Calculated properties

At the r2SCAN level, BaAg2GeS4(001) in I-42m, no. 121 (a half-occupied layer of Ag termination above 2 S) shows an out-of-plane displacement of outer silver atoms (positive away from the slab centre) of -0.82 Å. At the r2SCAN level, layered perovskite lanthanum dititanate(001) in P21, no. 4 (O termination above O, La, O, O and La) shows an out-of-plane displacement of outer oxygen atoms (positive away from the slab centre) of -0.13 Å.